DFT results

Sn2RbKO3 in R-3m; RPBE (remark: doubtful: it includes the strain energy of another functional's geometry); formation energy -1.3 eV atom⁻¹